the reaction TaF3* → TaF2* + F* on Si-terminated TaSi2(10-12) was studied in rev-vdW-DF2 (remark: this method missed its lab check), where its activation barrier from the adsorbed reactant equals 0.51 eV and its energy of the transition state relative to the gas-phase reactant equals -2.58 eV.
OH* + * → H* + O* on Al/Co-terminated CoAl(110), with * a surface site was studied in rev-vdW-DF2 (remark: this method missed its lab check), where its activation barrier from the adsorbed reactant equals 0.80 eV.
Within rev-vdW-DF2, NH* + * → H* + N* on Al/Rh-terminated RhAl(110), with * a surface site (remark: this method missed its lab check) is found to have an activation barrier from the adsorbed reactant of 1.72 eV.
the reaction hfac* → CF2C(O)CHC(CF3)O* + F* on Al-terminated θ-CuAl2(001) (hfac: hexafluoroacetylacetonate) was studied in rev-vdW-DF2 (remark: this method missed its lab check; the surface itself rearranges), where its activation barrier from the adsorbed reactant equals 0.40 eV.
the decomposition of surface-bound SiI$_{2}$CH$_{3}$ to surface-bound CH$_{3}$ and SiI$_{2}$ on silicon-terminated NbSi$_{2}$(10$\bar{1}$2) was studied in RPBE//rev-vdW-DF2, where its activation barrier from the adsorbed reactant equals 1.12 eV.
Within rev-vdW-DF2, CH$_{3}$C(C)O(ads) → CH$_{2}$C(C)O(ads) + H(ads) on the Mo(321) surface (remark: this method missed its lab check) is found to have an activation barrier from the adsorbed reactant of 0.61 eV.
Within RPBE//rev-vdW-DF2, NH(a) → H(a) + N(a) on the Ru(0001) surface with a preadsorbed NH layer of areal density 9.8 nm⁻² (surface cell area 1.02 nm²) (remark: the layer rearranges into a higher form than its reference, and a lower one may exist) is found to have an activation barrier from the adsorbed reactant of 1.17 eV, a reverse activation barrier from the separately adsorbed products of 0.76 eV and an energy of the transition state less that on the clean surface, both relative to the gas of 1.35 eV.
the dissociation of MoO$_{2}$I* into MoO$_{2}$* and I* on Si-terminated hexagonal MoSi$_{2}$(10$\bar{1}$1) was studied in optB88-vdW//rev-vdW-DF2 (remark: the same calculation in rev-vdW-DF2 missed its lab check; the barrier may be too low, as DFT didn't follow the whole path), where its activation barrier from the adsorbed reactant equals 0.78 eV.